First-principles data

Compound & Space group & Case & Functional & Result \\
\hline
TiIrSi2 & Pmn21 & - & r2SCAN-L & density of states within about 0.2 eV of the Fermi level 0.506 states/eV per atom \\
CdBePH & P3m1, No. 156 & - & r2SCAN+D3(BJ) & density of states within about 0.2 eV of the Fermi level 0.134 states/eV per atom \\
O3-LiMoO2 & - & at 6 GPa & HSE06 & density of states within about 0.2 eV of the Fermi level 0.178 states/eV per atom; mean Fermi velocity 8.509 10⁵ m/s \\
Ti-Sn compound Ti2Sn & I4/mmm, No. 139 & on the lattice of Hf2Sn & r²SCAN & density of states within about 0.2 eV of the Fermi level 1.305 states/eV per atom; mean Fermi velocity 1.702 10⁵ m/s \\
iridium oxide IrO3 & P6322, No. 182 & - & LDA+U & density of states within about 0.2 eV of the Fermi level 0.620 states/eV per atom \\
Cu2In & C2/c & -1.2% biaxial strain in the (010) plane & MS-B86bl & density of states within about 0.2 eV of the Fermi level 0.282 states/eV per atom \\
TiAg & Pm-3m & - & HSE06 & density of states within about 0.2 eV of the Fermi level 0.555 states/eV per atom; spin polarisation near the Fermi level -1.26 %; largest spin moment on one atom 1.106 μB \\
Hf2OS & P63/mmc, No. 194 & - & PBEsol & density of states within about 0.2 eV of the Fermi level 0.357 states/eV per atom; shear modulus (Hill average) 92.58 GPa; Young's modulus (Hill average) 238.6 GPa; elastic constant C11 296.3 GPa; elastic constant C12 121.8 GPa; elastic constant C13 145.6 GPa \\
lanthanum nickel aluminum germanide LaNiAl4Ge2 & R-3m, No. 166 & +2% biaxial strain in the (0001) plane, other dimensions held & v2-sregTM & density of states within about 0.2 eV of the Fermi level 0.235 states/eV per atom \\
WReS3Te & P3m1, No. 156 & - & PBEsol+SOC & density of states within about 0.2 eV of the Fermi level 0.382 states/eV per atom \\
V4GePN2 & P-6m2 & - & r2SCAN+rVV10 & density of states within about 0.2 eV of the Fermi level 0.660 states/eV per atom \\
NbZrCN & R3m, No. 160 & on the lattice of VZrCN & r²SCAN & density of states within about 0.2 eV of the Fermi level 0.292 states/eV per atom; mean Fermi velocity 7.524 10⁵ m/s \\
palladium nickel silicide PdNiSi4 & R-3m, No. 166 & - & OFR2 & density of states within about 0.2 eV of the Fermi level 0.329 states/eV per atom \\
W-Ir-Ru compound W2IrRu & I4/mmm, No. 139 & on the lattice of W2IrCo & TPSS & density of states within about 0.2 eV of the Fermi level 0.709 states/eV per atom; mean Fermi velocity 6.623 10⁵ m/s \\
calcium gold silicide CaAuSi2 & P63/mmc, No. 194 & - & AM05 & density of states within about 0.2 eV of the Fermi level 0.328 states/eV per atom \\
Nb-Pt compound Nb2Pt & I4/mcm, No. 140 & +1.6% biaxial strain in the (001) plane & r2SCAN+SOC & density of states within about 0.2 eV of the Fermi level 0.836 states/eV per atom; energy relative to the unstrained cell 12.25 meV/atom; mean in-plane stress, positive in tension 6.818 GPa \\